Calculated properties

formula & space group & functional & result \\
\hline
Co1 H2 Sb1 U1 & P6₃/mmc, #194 & r2SCAN & nearest-neighbour Co–H distance 1.58 Å; nearest-neighbour Co–Sb distance 2.47 Å; nearest-neighbour U–H distance 2.53 Å \\
FeAs3O9 & Cc & r²SCAN+U & conduction-band density-of-states effective mass 17 m_0; effective density of states for electrons at T = 300 K 1.8e+21 cm⁻³; energy offset of the next same-spin conduction band 0.01 eV; valence-band hole effective mass 4.3 m_0; m_dh* 5.3 m_0; 300 K effective density of valence-band states N_V 3e+20 cm⁻³ \\